Computed values

We ran TPSSh on Sb4SiSe2S6 in #160 (remark: doubtful: it includes the strain energy of another functional's geometry) and found that its energy of mixing from Sb4SiSe8 and Sb4SiS8 in the F-43m structure is 2.649 meV/atom.